DFT results

formula & space group & system & functional & remark & result \\
\hline
rhombohedral vanadium manganese selenide (VMn3Se6) & R3 & - & optPBE-vdW & not the ground state & density of states within about 0.4 eV of the Fermi level 0.865 states/eV per atom; spin polarisation near the Fermi level -3.74 %; largest spin moment on one atom 2.866 μB \\
rhombohedral zirconium cobalt boride (ZrCo3B2) & R-3m & Nb(Zr) center (site 1 of 2), 1 of 6 replaced & r2SCAN+SOC & - & density of states within about 0.4 eV of the Fermi level 0.527 states/eV per atom \\
cubic titanium cobalt germanide (Ti4Co7Ge6) & Im-3m & O(i)× center, 34-atom host supercell & LDA & doubtful: the average over energy may be far from the value at the Fermi level itself, and can even change the other way & density of states within about 0.4 eV of the Fermi level 0.757 states/eV per atom \\
tetragonal Sr2AgGa3Al4 intermetallic & P-4m2 & Li(Ag) center, 1 of 4 replaced & r2SCAN+SOC & doubtful & density of states within about 0.4 eV of the Fermi level 0.247 states/eV per atom \\
tetragonal CSi3 & P-4m2 & - & LDA & - & density of states within about 0.4 eV of the Fermi level 0.089 states/eV per atom \\
ZrCo4Ge6 & I-42m & - & PBEsol & - & density of states within about 0.4 eV of the Fermi level 0.564 states/eV per atom; shear modulus (Hill average) 61.22 GPa; Young's modulus (Hill average) 162.4 GPa; elastic constant C11 263.9 GPa; elastic constant C12 83.96 GPa; elastic constant C13 109.0 GPa \\
Ti2GaN & P63/mmc & - & MS1 & - & density of states within about 0.4 eV of the Fermi level 0.400 states/eV per atom \\
trigonal calcium zinc silicide (Ca2Zn6Si3) & P31m & V(Ca)× center, 33-atom host supercell & r2SCAN & - & density of states within about 0.4 eV of the Fermi level 0.228 states/eV per atom \\
ScNbSi & I4/mmm & neutral Sc-on-Nb antisite, 30-atom cell & PBEsol & - & density of states within about 0.4 eV of the Fermi level 0.859 states/eV per atom \\
triclinic strontium platinum antimonide (SrPt5Sb) & P-1 & Pt(Sb)× center, 42-atom host supercell & HSE06 & - & density of states within about 0.4 eV of the Fermi level 0.557 states/eV per atom \\
rhombohedral Ge3Te4 & R-3m & Pb(Ge) center (site 1 of 2), 1 of 12 replaced & rVV10 & - & density of states within about 0.4 eV of the Fermi level 0.642 states/eV per atom \\
Ti3Al2 & R-3m & Ta substituting for Ti (next to 6 Al and 8 Ti), 1 in 21 & r2SCAN & - & density of states within about 0.4 eV of the Fermi level 0.635 states/eV per atom; spin polarisation near the Fermi level -10.48 %; net spin moment of the cell 9.814 μB; largest spin moment on one atom 0.818 μB \\
Ge7Si4C & Cm & neutral H interstitial, 36-atom cell & r2SCAN & - & density of states within about 0.4 eV of the Fermi level 0.098 states/eV per atom \\
hP16-tungsten triboride & - & N(i)× center, 48-atom host supercell & PBEsol & - & density of states within about 0.4 eV of the Fermi level 0.159 states/eV per atom \\
hexagonal tantalum cobalt silicide (Ta2Co3Si) & P6_3/mmc & - & HISS & - & density of states within about 0.4 eV of the Fermi level 0.501 states/eV per atom \\
rhombohedral tantalum niobium molybdenum sulfide (Ta3NbMoS10) & R3m & V(S)× center (site 4 of 10), 45-atom host supercell & mBEEF & - & density of states within about 0.4 eV of the Fermi level 0.484 states/eV per atom \\
tetragonal tantalum selenide (Ta5Se4) & I4/m & - & PBEsol & - & density of states within about 0.4 eV of the Fermi level 0.495 states/eV per atom \\
hexagonal Mg2Ga intermetallic & P-62m & Ca(Mg) center (13-fold site), 1 of 18 replaced & LDA & doubtful & density of states within about 0.4 eV of the Fermi level 0.320 states/eV per atom \\
orthorhombic iridium boride (Ir3B2) & Fdd2 & He(i)× center, 30-atom host supercell & LDA & - & density of states within about 0.4 eV of the Fermi level 0.554 states/eV per atom \\
tetragonal Ti2In5 intermetallic & P4/mbm & Nb(In) center (site 2 of 2), 5% Nb doping & MS-PBEl & - & density of states within about 0.4 eV of the Fermi level 0.689 states/eV per atom \\
cubic HfZrTa4 intermetallic & F-43m & V(Ta)× center, 24-atom host supercell & PBEsol & - & density of states within about 0.4 eV of the Fermi level 1.295 states/eV per atom \\
HfSe3 & P21/m & Pd substituting for Se (site 3 of 3), 1 in 24 & rVV10 & - & density of states within about 0.4 eV of the Fermi level 0.178 states/eV per atom \\
tetragonal Mg4La5Al intermetallic & P4/mmm & - & HSE03 & - & density of states within about 0.4 eV of the Fermi level 0.859 states/eV per atom \\
CoNi2Au3Sn6 & C2/m & - & PBEsol & - & density of states within about 0.4 eV of the Fermi level 0.484 states/eV per atom; shear modulus (Hill average) 46.88 GPa; Young's modulus (Hill average) 124.0 GPa; Poisson's ratio (Hill average) 0.322 \\
L12 Pt3In & Pm-3m & - & WC & - & density of states within about 0.4 eV of the Fermi level 0.708 states/eV per atom \\
monoclinic gold indium bismuth antimonide (Au6In2BiSb3) & Pm & - & r2SCAN & - & density of states within about 0.4 eV of the Fermi level 0.350 states/eV per atom; energy of mixing from Au3InBi2 and Au3InSb2 in the Cmcm structure -1.380 meV/atom \\
trigonal SnPt2SSe5 & P3m1 & V(Pt)× center (next to 3 S and 3 Se), 36-atom host supercell & rVV10 & - & density of states within about 0.4 eV of the Fermi level 0.395 states/eV per atom \\
monoclinic hafnium nickel silicide (Hf3Ni2Si4) & C2/m & As(Si) center (3-fold site), 1 of 12 replaced & PBEsol & - & density of states within about 0.4 eV of the Fermi level 0.380 states/eV per atom \\
orthorhombic Pt10LiPdAg4 intermetallic & Cmmm & - & PBEsol & doubtful: it relaxed to a cell whose proportions differ from the given one's by over 8% & density of states within about 0.4 eV of the Fermi level 0.852 states/eV per atom; energy of mixing from Pt5PdAg2 and Pt5LiAg2 in the I4/mmm structure -4.958 meV/atom \\
Mg3Y3Au2Ga & P-62m & neutral Ga interstitial, 27-atom cell & PBEsol & - & density of states within about 0.4 eV of the Fermi level 0.571 states/eV per atom \\
Ni3N & P6322 & neutral Ni vacancy, 24-atom cell & PBEsol & - & density of states within about 0.4 eV of the Fermi level 0.704 states/eV per atom \\
cubic Pd3In intermetallic & Pm-3m & Pt(In) center, 12.5% Pt doping & PBEsol & - & density of states within about 0.4 eV of the Fermi level 0.830 states/eV per atom \\